DFT results

Within optB88-vdW//rev-vdW-DF2, CH2C(O)CHCC(C)CC(a) → CHC(O)CHCC(C)CC(a) + H(a) on the Ru(10-11) facet (remark: not checked against measurements) is found to have a reaction energy at infinite separation of the adsorbed species of -0.01 eV.